{"formula": "clean Cu(100)", "case": "one impact of a neutral 25 eV Ar atom, incidence: normal, impact parameters: 0.95 Å and 1.75 Å (two first-layer Cu atoms), slab temperature: 0 K, depth origin: topmost host atom, positive downward", "xc": "r2SCAN molecular dynamics", "remark": "one trajectory, not a mean", "ΔE_pot(t = 35.8 fs) [eV]": 8.49, "ΔE_pot(t = 48.7 fs) [eV]": 12.18, "ΔE_pot(t = 87.3 fs) [eV]": 10.20, "ΔE_pot(t = 103.9 fs) [eV]": 11.42, "ΔE_pot(t = 120.1 fs) [eV]": 12.60, "ΔE_pot(t = 152.6 fs) [eV]": 10.50}
{"formula": "C-type yttrium sesquioxide", "case": "H in an interstitial position paired with F replacing O, charge -1, spin 1/2, about C1 symmetry, nucleus: Y with 5 O at 2.20 to 2.34 Å and 1 F at 2.35 Å, with the most spin", "xc": "PBEsol on HSE06 geometries", "remark": "hardly checked against measurements for such a metal; the orbital term is left out, and may be large; the isotropic part lacks core polarization", "⁸⁹Y isotropic hyperfine coupling constant [MHz]": -57.0, "⁸⁹Y dipolar hyperfine coupling constant T (A∥ = A_iso + 2T) [MHz]": -2.45}
{"formula": "Rh", "sg": "Fm-3m", "case": "in tension along [221], other stresses relaxed", "xc": "DFT-r2SCAN", "lowest phonon frequency at 5% tensile strain (small-supercell wavevectors, translational modes excluded, negative if imaginary) [THz]": 2.61, "lowest phonon frequency at 7.5% tensile strain (small-supercell wavevectors, translational modes excluded, negative if imaginary) [THz]": 1.05}
{"formula": "alpha-Al2O3", "sg": "R-3c", "case": "Re on Al's site, net spin 3 μB at charge +1 and 2 μB at charge 0", "xc": "HISS", "remark": "such values missed their lab check", "E_rel (q = +1, from the q = 0 geometry) [eV]": 1.14, "S (q = +1, from the q = 0 geometry)": 13, "energy of the effective phonon mode at charge +1, 1D configuration coordinate for the +1/0 transition [meV]": 82, "E_rel (q = 0, from the q = +1 geometry) [eV]": 1.12, "S (q = 0, from the q = +1 geometry)": 13, "energy of the effective phonon mode at charge 0, 1D configuration coordinate for the +1/0 transition [meV]": 80}
{"formula": "anatase TiO2(001) after O-to-Br exchange of 7.0 O atoms/nm² (2 Br per O removed), starting from the clean surface", "case": "removal of one surface atom as TiBr4(g), in-plane supercell area: 1.28 nm2", "xc": "r2SCAN+rVV10", "remark": "not checked against measurements; a rebuilt layer, which a real surface needn't reach; an upper bound; the starting surface has a lower form", "minimum removal energy over the sites sampled, any ligands coming from the surface [eV]": 0.02}
{"formula": "Y-doped InP (F-43m, 6.25% of In sites substituted, 1.2×10²¹ cm⁻³)", "case": "without spin-orbit coupling, r2SCAN+rVV10 cell size and shape kept as before doping, periodically spaced neutral dopants", "xc": "HSE06 on r2SCAN geometries", "remark": "not checked against measurements", "mean energy of the lowest Y d level in the conduction band above the valence band edge [eV]": 3.21, "bottom of the first Y d level in the conduction band relative to the valence band top [eV]": 3.21, "upper edge of the lowest Y d resonance inside the conduction band, referenced to the VBM [eV]": 3.21, "fractional occupation of the lowest Y d level in the CB [%]": 0.0, "fraction on Y of the lowest Y d level in the conduction band [%]": 52}
{"formula": "short-circuited Pt(111)/Hf0.5Zr0.5O2(111)/Pt(111) capacitor with the film in the ferroelectric Pca2_1 phase", "case": "6 cation planes thick, ordered alloy, fcc Pt strained to fit the film, abrupt single-domain model, polarization counted from cubic fluorite, with Nb in place of all the outermost cations and 1/2 O added for each outermost cation at its top interface", "xc": "LDA on r2SCAN+rVV10 geometries", "remark": "not checked against measurements; an electrode reconstructed", "energy difference between polarization states (up minus down) [J/m2]": -0.07}
{"formula": "amorphous-phase TiSi2O6", "case": "one CH4 molecule", "xc": "transition-state theory on r2SCAN+rVV10", "remark": "not checked against measurements; a learned potential made the glass; uncertain by an order of magnitude or more; a real film may be far more permeable; in some cells a lower path may be missing", "5-cell median of log₁₀ permeability at 25 °C in the dilute limit, with permeability in mol·m/(m²·s·Pa)": -47.8, "5-cell median of log₁₀ permeability at 200 °C in the dilute limit, with permeability in mol·m/(m²·s·Pa)": -35.8, "5-cell median of log₁₀ permeability at 400 °C in the dilute limit, with permeability in mol·m/(m²·s·Pa)": -29.7, "5-cell median of log₁₀ permeability at 900 °C in the dilute limit, with permeability in mol·m/(m²·s·Pa)": -23.3}